Calculated properties

According to r2SCAN+U, MnScMoO4 [Imma] has a mass density of 4.97 g/cc and a signed distance to the hull of all other phases (positive above) of -6 meV/atom.
According to r2SCAN+rVV10, NiAlAsSe [P3m1] has an E_f of -0.6 eV/atom.
According to r²SCAN, Sc2MnCo5B2 [P4/mbm] has a mass density of 6.82 g/cc, a cohesive energy (E_coh) of 5.14 eV/atom and a Fermi-level density of states of 0.325 per eV per atom.
At the r2SCAN+DMFT at 600 K with a fixed double counting, paramagnetic level, LiCo2MoN4 [I-42m] (double counting: fixed, bands: r2scan, kelvin: 600) shows a paramagnetic DMFT band gap of 0.0 eV, a largest long-time local moment (z component, paramagnetic DMFT) of 0.68 Bohr magnetons and a maximum DMFT instantaneous local moment √⟨m_z²⟩ of 1.73 Bohr magnetons.
At the r²SCAN level, LiMnNiGe [F-43m] shows an E_f of -0.3 eV/atom.
At the r2SCAN+rVV10 level, LaYSiS5 [P21/c] shows a computed direct band gap of 2.65 eV.
At the r²SCAN level, SbAsS3 [P21/c] shows an E_f of -0.2 eV/atom.
According to r²SCAN, La2Fe4Ge3Si [Amm2] has a computed VBM–CBM gap of 0.0 eV.
According to r2SCAN+rVV10, Mn5As2Te2 [P-4m2] (remark: the magnetic order is undecided) has a magnetic moment per atom of 0.6 Bohr magnetons per atom.
According to r2SCAN+rVV10, YAlAs2 [P3m1] has a magnetic moment per atom of 0.0 Bohr magnetons per atom.
At the r²SCAN level, GaSi3N5 [Pm] shows a volume per atom of 11 Å3/atom.
At the r2SCAN+U+rVV10 level, FeSiO3 [Pbca] shows an E_f of -2.5 eV/atom. Experimentally, it has a formation enthalpy of -1194.4 kJ/mol (ferrosilite, 298.15 K).
At the r²SCAN level, fluorite-type PtGa2 shows an E_f of -0.6 eV/atom.
According to r²SCAN, a (11-20)-oriented Co2Ga3 surface [P-3m1] has a surface energy γ of 1.4 J m-2.
According to r2SCAN+rVV10, the (01-12) surface of BiCuSe2 [P3m1] has a surface energy γ of 0.4 J m-2.
At the r2SCAN with spin-orbit coupling level, LiTa3N4 [Pnnm] shows an E_inv (r2SCAN, negative for inverted bands) of -0.79 eV.